Calculated properties

3C-carborundum (space group F-43m), C_i center, 3C polytype, charge +2, D2d symmetry, local vibrational mode: the highest of 2, mainly a stretch of C-C by RPBE at r2SCAN's lattice => harmonic wavenumber 1706 cm-1
adsorbate-free Mo(110), band of the antisymmetric deformation of CH3 bonded to N (the lower in wavenumber of 2 such; 2 modes per cell) at the reacting site before the step NMe2* → MeN=CH2* + H* (earlier: NMe2 is adsorbed alone), 1.1 nm² cell by r2SCAN+rVV10 (remark: such values missed their lab check in r2SCAN+rVV10) => harmonic wavenumber (intensity-weighted mean) 1382 cm-1, harmonic wavenumber with D in place of H 990 cm-1